Simulation summary

With r2SCAN meta-GGA, we obtain for wolframite InTaO4 [P2/c] (-0.5% uniaxial strain along [010]) a wavenumber of the lowest-lying optical phonon at the Brillouin zone centre (negative if imaginary) of 108.6 cm⁻¹, a mean clamped-ion dielectric constant of 4.497 and a long-wavelength index of refraction (isotropic average) of 2.120.

Calculations on Sc4Zr2Cr2ON [No. 139] with DFT (PBEsol) yield a wavenumber of the lowest-lying optical phonon at the Brillouin zone centre (negative if imaginary) of -72.78 cm⁻¹.